{"formula": "Ti₁₆PdPb₇O₄₀", "sg": "No. 38", "xc": "r²SCANh", "calculated E_gap [eV]": 2.98}
{"formula": "CuNaS", "sg": "No. 194", "xc": "DFT-r2SCAN", "calculated E_gap [eV]": 0.76}